When CdSbSe₂Cl (No. 12) (same cell size and shape as CdSbS₂Cl) is calculated with DFT-r2SCAN, the K_0 is 53 GPa.
We ran MACE-MPA-0 (machine-learned potential) on SrCr2O5 (P21/m) (on the lattice of SrV2O5) and found that its K_0 is 29 GPa.